## NaAuBaTeSe (space group P2), under uniaxial strain of -2.4% in the [010] direction, other dimensions fixed
M05-2X results
calculated minimum direct energy gap: 5.410 eV

## rock-salt SnTe, [110] axis strained uniaxially by +1%
HISS+SOC results
strain energy per atom: -1.485 meV/atom
uniaxial stress (+ tensile, − compressive): -0.478 GPa

## MoCu (space group Pmma), on the lattice of MoPt
PBEsol results
calculated VBM–CBM gap: 0.0 eV

## ScCoZn (space group Imma)
PET-OMat-S (machine-learned potential) results
remark: without LO-TO splitting
highest optical phonon frequency at Γ: 309 cm-1

## AgAlTe2O8 (space group C2/m)
r²SCAN results
directional harmonic mean hole mass ⟨1/m<sub>h</sub>*⟩⁻¹: 2.924 m_e

## molybdenum platinum germanide MoPtGe (space group P2<sub>1</sub>/m)
PBEsol results
formation enthalpy: -0.2 eV/atom

## GaAlBP3 (space group P3m1), -0.75% biaxial strain in the (0001) plane
TASK results
calculated VBM–CBM gap: 1.5 eV

## MgCN2 (space group R-3m), -0.5% uniaxial strain along [0001]
HSE06 results
calculated VBM–CBM gap: 5.2 eV